Calculated properties

compound & space group & functional & polycrystalline shear wave velocity [km/s] & θ$_{D}$ from elastic constants [K] \\
\hline
monoclinic Rb$_{2}$TeBrCl$_{3}$I$_{2}$ & Cm & r2SCAN & 1.137 & 113.4 \\
tetragonal Ba$_{2}$MgCd & P4/mmm & PET-OMat-S (machine-learned potential) & 1.637 & 157.2 \\